DFT results

Zn2SnO4 (P4122) with W on 12.5% of the Zn sites (3.1×10²¹ cm⁻³) (periodic array of neutral dopants, site beside 6 O, at the undoped r2SCAN lattice, site symmetry 2) was studied in DFT (r2SCAN) (remark: not checked against measurements), where its shift of the Fermi level relative to the conduction band edge due to spin-orbit coupling (rigid-band undoped host, same electron count) equals -0.001 eV.

Within DFT (r2SCAN), InSb (space group F-43m) doped with 9.0×10²⁰ cm⁻³ S occupying 6.25% of the Sb sublattice (periodically arranged neutral dopants, cell fixed to the undoped r2SCAN+rVV10 one) (remark: not checked against measurements) is found to have a shift of the Fermi level relative to the conduction band edge due to spin-orbit coupling (rigid-band undoped host, same electron count) of -0.127 eV.

MgZnO2 (Pmc21) with Mo on 6.25% of the Mg sites (1.3×10²¹ cm⁻³) (ordered alloy, periodic array of neutral dopants, at the undoped r2SCAN lattice, site symmetry 1) was studied in DFT (r2SCAN) (remark: not checked against measurements; another form is close in energy, and other methods may prefer it), where its shift of the Fermi level relative to the conduction band edge due to spin-orbit coupling (rigid-band undoped host, same electron count) equals 0.000 eV.

CdSe:I (wurtzite, P6₃mc) with I replacing 2.78% of the Se atoms (4.9×10²⁰ cm⁻³) (periodically arranged neutral dopants, cell fixed to the undoped r2SCAN+rVV10 one) was studied in DFT (r2SCAN) (remark: not checked against measurements), where its shift of the Fermi level relative to the conduction band edge due to spin-orbit coupling (rigid-band undoped host, same electron count) equals 0.002 eV.